Computed values

AlLaO5Ti (space group C2/c), +1.5% biaxial strain in the (001) plane
functional: GGA-PBEsol
strain energy: 3.986 meV atom⁻¹
mean in-plane stress (negative in compression): 3.630 GPa

YSc4GaN6 (space group P2/m), +3% uniaxial strain along [100]
functional: GGA-PBEsol
strain energy: 9.793 meV atom⁻¹
uniaxial normal stress (compression negative): 9.053 GPa

C2N4Si (space group Pn-3m), +2.4% biaxial strain in the (111) plane
functional: SevenNet-0 (machine-learned potential)
strain energy: -8.521 meV atom⁻¹
mean in-plane stress (negative in compression): -0.665 GPa

CaORu2S5 (space group Cm), +1% uniaxial strain along [100]
functional: CHGNet 0.3.0 (machine-learned potential)
strain energy: 0.328 meV atom⁻¹
uniaxial normal stress (compression negative): 0.569 GPa